Within rev-vdW-DF2, the band of the rock of CH3 bonded to Si (the highest in wavenumber of 3 such; 3 modes per cell) at the reacting site after the step O-H* + SiMe3(NMe2) → O-SiMe3* + HNMe2 on α-quartz SiO$_2$(10-10) surface with 7.6 vicinal silanols/nm² (1.3 nm² cell) (remark: not checked against measurements; the product may have lower forms) is found to have an infrared intensity per cell for polarization perpendicular to the surface of 79 km/mol. The reaction Cu(acac)2 → Cu(acac)* + acac* (dissociative adsorption) on bare W(110) surface (1.13 nm² cell) was studied in rev-vdW-DF2//r²SCAN+rVV10 (remark: not checked against measurements; other bonds change too), where its reaction energy relative to the separated reactants equals -6.47 eV. Ru on Ti's site in tetragonal SrTiO3 (space group I4/mcm) (net spin 3 μB at charge +1 and 2 μB at charge 0) was studied in HISS + one-dimensional multiphonon theory with HSE06 coupling (remark: depends on the cell's size; may include a distortion of the host itself; from an extrapolated curve; other routes probably dominate; such values missed their lab check badly, and real capture can be far faster), where its electron capture cross section by direct multiphonon emission at 300 K for the defect in charge state +1 equals 5.3e-17 cm². Within r²SCAN molecular dynamics, the recoil ejection of Zn from the surface of bare zinc-blende ZnS(110) (kick along the outward normal to the Zn atom, which has 3 Zn-S bonds to the surface and lies 0.56 Å below the highest atom, 1.22 nm² cell at 0 K, one trajectory after a recoil of 7.413 eV) is found to have a Zn kinetic energy perpendicular to the surface at 125.52 fs of 0.40 eV and a Zn kinetic energy perpendicular to the surface at 180.72 fs of 0.24 eV. Within r²SCAN on r²SCAN+rVV10 geometries, a Cl atom (in ClF; bonded to F, and to O of the surface) of reacted ClF3 (split into ClF (on O) and 2 × F (on Hf)) on bare m-HfO$_2$(001) surface (coverage 0.95 per nm²) (remark: the surface is metastable, as it has a lower form; other products may be lower; less sure, as electrons probably drifted into a level that the hole pulls down) is found to have a net Bader charge of the core-ionized chlorine atom, core-hole charge included of 1.05 e and an increase in the adsorbate's Bader electron population with the core hole (an overestimate of the charge transfer) of 0.88. A rhenium atom occupying a titanium lattice site in rutile (titania) (charge 0, spin 3/2, about D2h symmetry, nucleus: Re with 6 O at 2.00 Å, part of the defect and with the most spin) was studied in hybrid DFT (HSE06), where its Voronoi spin population of the atom equals 2.148 electrons, its s-orbital spin population in the atom's PAW sphere equals 0.024 electrons, its site-projected net spin of p character (PAW sphere) equals 0.019 electrons and its atomic d spin population ρ$_d$ (PAW sphere) equals 2.216 electrons. Within B3LYP-D4/C-PCM, the intermediate species in Al–N bond rupture via HBr attack on Al(OH)$_2$(H$_2$O)-NHAl(OH)$_2$(H$_2$O) (a molecular model of AlN) in aqueous medium (3 further explicit waters, etchant at 1 mol/L, its parts already together, a path on which the metal first binds the new group; at this point: with the bond whole and a new group other than water on the metal) is found to have an aluminum–nitrogen separation along the bond to the leaving group of 1.987 Å, a new Al–Br bond length of 2.618 Å and a new bond–leaving group bond angle of 89 degrees. A Si dangling bond (backed by three Si, a centre of the Pb family) near the interface of SiO$_2$/Si(001) (0.9 Å into the Si from interface 1, total charge 0, reaction: Si-F + H2O → Si-OH + HF) was studied in r²SCAN+rVV10 + transition-state theory with a kT/h prefactor (remark: one path at one site in one model; the products have a lower arrangement; not checked against measurements), where its log10 of the reverse-reaction rate per second with zero-point vibrational energy correction, 125 °C equals 3.6 and its log10 of the reverse-reaction rate per second with zero-point vibrational energy correction, 400 °C equals 7.6. The bound vacancy–helium pair in tantalum metal (space group Im-3m) was studied in RPBE on rescaled r²SCAN geometries (remark: not checked against measurements), where its log₁₀ c$_v$ for 50% He trapping at 100 °C (c$_v$ in vacancies per host atom) equals -24.1, its log₁₀ c$_v$ for 50% He trapping at 400 °C (c$_v$ in vacancies per host atom) equals -13.3 and its log₁₀ c$_v$ for 50% He trapping at 800 °C (c$_v$ in vacancies per host atom) equals -8.4. Within r²SCAN with semicore states, an O atom (bonded to 1 In, 1 Ga and 1 Zn at 1.83 to 2.03 Å) in amorphous In-Ga-Zn oxide (In:Ga:Zn = 3:2:1) (defect-free, quenched sample 7) (remark: such values missed their lab check; a learned potential made the glass) is found to have a ¹⁷O NMR quadrupolar coupling parameter C_Q of 5.42 MHz. A surface Co atom (bonded to H and 9 Co, and to Si of the adsorbate; 0.1 Å above the adsorbate-free surface's top heavy atom; one of 2 alike) beside the adsorbed product of the step SiH3(NiPr2) → SiH3* + NiPr2* on pristine Co(0001) (coverage 1.19 per nm²) was studied in PBEsol ΔSCF on r²SCAN+rVV10 geometries (remark: its lab check passed, but had no case like this; the product may have lower forms; about the mean of a spin-split line), where its Co 2p3/2 binding energy shift relative to the substrate peak equals -0.04 eV. Within HISS, an O vacancy close to the o-Hf$_{0.5}$Zr$_{0.5}$O$_2$(100)/a-SiO$_2$ heterointerface (0.3 Å into the orthorhombic Hf0.5Zr0.5O2 from interface 2) (remark: one site in one model; shallow levels aren't counted; the defect moves or rebonds away from this site; a charge that is stable in HSE06 wasn't tried in r2SCAN) is found to have a most stable charge state for E$_F$ at the valence band maximum of orthorhombic Hf$_{0.5}$Zr$_{0.5}$O$_2$ of 2 e and a stable charge state with the Fermi level at the CBM of orthorhombic Hf$_{0.5}$Zr$_{0.5}$O$_2$ of -2 e. An O atom (neighbours Ga at 1.85 Å (which has 4 O), In at 2.01 Å (5 O), In at 2.09 Å (5 O)) in In-Ga-Zn oxide (amorphous, 1:2:1 metal atomic ratio) (defect-free, quenched sample 5) was studied in LAK ΔSCF on r²SCAN geometries (remark: not checked against measurements; a learned potential made the glass), where its O 1s core-level shift (CLS) from the mean O binding energy in the pristine film equals -0.64 eV. An O atom (neighbours Ga at 1.90 Å (which has 4 O), Ga at 1.95 Å (4 O), Zn at 2.11 Å (4 O), In at 2.27 Å (6 O)) in underdense amorphous InGaZnO$_4$ of density 5.24 g/cm³ (defect-free, quenched sample 6, 1 eV broadening, energy scale calibrated to ZnO's measured peak) was studied in r²SCAN with half a core hole (remark: such values missed their lab check; a learned potential made the glass), where its O K-edge XANES onset energy at σ = 0.25 Mb equals 532.82 eV, its E$_{centroid}$ (O K-edge XAS, 528–548 eV) equals 538.70 eV and its oxygen K-shell absorption peak energy E$_p$ (only peak) equals 536.8 eV. Within ωB97M-V with measured sublimation enthalpies, the reaction Ru(PhEt)(chd)(g) + 1/2 O2(g) → Ru(s) + PhEt(g) + C6H6(g) + H2O(g) (PhEt: ethylbenzene, chd: 1,3-cyclohexadiene) (remark: this method missed its lab check) is found to have a reaction enthalpy ΔH at T = 298 K of -3.84 eV. Within PBEsol on r²SCAN geometries, a germanium atom occupying a nitrogen lattice site in hafnium mononitride (space group Fm-3m) (rich limits set by the pure elements or spontaneous vacancies, ignoring other compounds) (remark: not checked against measurements) is found to have a dissolution energy of Ge from bulk Ge (Hf-rich) of 2.95 eV and a dissolution energy of Ge from bulk Ge (N-rich) of 4.85 eV. An O atom (bonded to 2 In, 1 Ga and 1 Zn at 1.88 to 2.22 Å) in In-Ga-Zn oxide (amorphous, 1:1:2 metal atomic ratio) (defect-free, quenched sample 7) was studied in r²SCAN with semicore states (remark: such values missed their lab check; a learned potential made the glass), where its ¹⁷O NMR quadrupolar coupling parameter C_Q equals -2.06 MHz. the reaction SiH$_4$* + I* -> SiH$_3$* + HI* on silicon-terminated NbSi$_2$(10-12) precovered with 5.2 I/nm² (1.53 nm² cell) was studied in r²SCAN+rVV10//rev-vdW-DF2 (remark: the same calculation in rev-vdW-DF2 missed its lab check on clean surfaces' barriers; the layer rearranges into a higher form than its reference, and a lower one may exist; the barrier may be too high, as the path starts above the reactants' lowest state), where its activation energy relative to the separately adsorbed reactants equals 2.47 eV. diffusion of the pair of substitutional B and a vacancy on Si sites along the coincidence interface of tetragonal WSi2(110) with Ti-terminated TiN(111) (matched at 4:9 surface cells, rotated by 0.2°, TiN strained by 1.2% and 0.4%) was studied in RPBE (remark: the same calculation in r2SCAN missed its lab check; an idealized interface), where its migration energy along [-111] equals 2.25 eV, its migration energy in the plane, orthogonal to [-111] equals 2.25 eV, its lowest-direction migration energy relative to bulk equals 1.61 eV and its migration barrier in the easiest direction minus the bulk's, plus the segregation energy equals 0.45 eV. Within DFT (r2SCAN), chlorine interstitial migration in hafnium diboride (space group P6/mmm) (at the highest saddle for diffusion in three dimensions, Cl next to 2 B) is found to have a Bader charge on Cl of -1.22 e and a QTAIM atomic basin volume of Cl of 12.7 Å3. Interstitial Cu at the single Shockley stacking fault (4,2) on (0001) in SiC (space group P63mc) (6H polytype, Zhdanov numbers counted towards the Si face, charge +1) was studied in DFT (r2SCAN), where its Cu Bader charge (lowest site near the fault's middle) equals 0.32 e and its Cu first-neighbor distance on the lowest site close to the middle of the fault equals 1.962 Å. gaseous Pt(CO)2(PF3) (name: dicarbonyl(trifluorophosphine)platinum) was studied in binary-encounter-Bethe (BEB) theory on G0W0 levels//ωB97X-D3(BJ) (remark: not checked against measurements), where its total electron impact ionisation cross-section at 70 eV equals 17.9 Å², its total electron impact ionisation cross-section at 100 eV equals 18.3 Å², its total electron impact ionisation cross-section at 200 eV equals 15.7 Å², its total electron impact ionisation cross-section at 500 eV equals 9.90 Å² and its total electron impact ionisation cross-section at 1000 eV equals 6.18 Å². Within DFT-PBEsol, the step edge parallel to [010] between (100) terraces of platinum (space group Fm-3m) (unreconstructed, one layer high) (remark: the same calculation in r2SCAN+rVV10 missed its lab check) is found to have an isolated-step energy per unit length (extrapolated from terrace widths of 5.9 to 13.7 Å) of 58.5 meV/Å. Phosphorus interstitial migration in cobalt disilicide (space group Fm-3m) (at rest P takes a site of Co and pushes that atom out) was studied in RPBE + harmonic transition-state theory on rescaled r²SCAN geometries and vibrations (remark: not checked against measurements; most of the impurity would be trapped at vacancies, so a measured diffusivity would be lower; reaching this path from the most stable site may cost more), where its log10 of the diffusion coefficient in m²/s at 100 °C equals -40.2, its log10 of the diffusion coefficient in m²/s at 400 °C equals -25.2, its log10 of the diffusion coefficient in m²/s at 800 °C equals -18.3, its diffusion E$_a$ (local Arrhenius slope, 400 °C) equals 2.50 eV and its log₁₀[D₀/(m² s⁻¹)] at 400 °C equals -6.5. the gas-phase ligand exchange Nb((CH3)3CN)(N(CH3)2)3 + SiH2I2 → Nb((CH3)3CN)(N(CH3)2)2I + SiH2IN(CH3)2 was studied in PW6B95-D3(BJ)//ωB97X-D3(BJ) (remark: not checked against measurements), where its singlet TS enthalpy at 298 K with respect to the isolated reactants (step 2 of 2) equals -49.2 kJ mol⁻¹. Within optB88-vdW//rev-vdW-DF2, HCO* → CH* + O*, Al/Cu-terminated η2-CuAl(001), axes b < c < a (remark: the same calculation in rev-vdW-DF2 missed its lab check) is found to have an intrinsic activation energy of the surface step, from the adsorbed reactant of 0.54 eV. Within RPBE//rev-vdW-DF2, the reaction Cu(P(CH3)3)(acac)* → Cu(acac)* + P(CH3)3* on Al-terminated θ-CuAl2(001) precovered with 2.7 CH3CH(CH2)CH3 per nm² (1.83 nm² cell, acac: acetylacetonate) (remark: the saddle has no imaginary mode on a rigid slab; the surface itself rearranges; the search may have missed a lower arrangement of the layer; the clean surface's value is doubtful; further bonds break past the saddle) is found to have a transition-state destabilisation relative to the clean surface, both energies referenced to the gas (positive = less stable) of 1.95 eV. Within rev-vdW-DF2, an ordered monolayer of C6H6O (R-OH → RO* + ½ H2, R = phenyl) on pristine Rh(111) (4.02 molecules per nm², 2 per cell) (remark: a ring has leant over, and binds through its carbons) is found to have a mean number of surface anchoring bonds of 4 per molecule, an average distance from the adsorbate's O to the surface Rh atoms it is bonded to of 2.06 Å and an average distance from the adsorbate's C to the surface Rh atoms it is bonded to of 2.22 Å. vacancy-compensated Nd-doped Pca2₁ ZrO$_2$, Nd on 6.25% of cation sites and vacancies on 1.56% of O sites ((111) film at -2% biaxial strain, one quasi-random Zr30Nd2O63 cell, single domain, axis 1 the long one and 3 along the polarization as counted from fluorite) was studied in r²SCAN+rVV10, where its clamped-ion elastic modulus C33 equals 439 GPa. A gain peak (mostly the antisymmetric C-H stretch of CH3 bonded to Si) in the infrared difference spectrum (after less before, reacting groups only, field normal to the surface, 20 cm-1 line width) of the step SiMe3(NMe2) → SiMe3* + NMe2* on bare Ag(111) surface (1.2 nm² cell) was studied in r²SCAN+rVV10 (remark: not checked against measurements; the product may have lower forms), where its IR intensity gained per cell (single-line equivalent at equal height) equals 20 km/mol. A surface Si atom (bonded to H and 3 N; 0.2 Å below the adsorbate-free surface's top heavy atom; Si-N 1.74 to 1.77 Å; one of 2 alike) beside reacted trisilylamine (split into H6NSi3 (on N and Si) and 3 × H (on Si)) on bare β-Si$_3$N$_4$ (0001) surface (coverage 0.67 per nm²) was studied in r²SCAN+rVV10 (remark: the surface is metastable, as it has a lower form; other products may be lower), where its length of the Si–H bond equals 1.47 Å. the reaction Ni(tmeda)* → Ni(CH3N(CH2)CH2CH2N(CH3)CH3)* + H* on Al-terminated Ni2Al3(10-11) (tmeda: tetramethylethylenediamine) was studied in harmonic transition-state theory on rev-vdW-DF2 (remark: this method missed its lab check on barriers), where its lg(k$_{fwd}$/s⁻¹) at 200 °C equals -0.3, its lg(k$_{fwd}$/s⁻¹) at 300 °C equals 2.0, its lg(k$_{fwd}$/s⁻¹) at 400 °C equals 3.6 and its log10 k$_b$ (s⁻¹ per site, unit coverages) at 300 °C equals -1.5.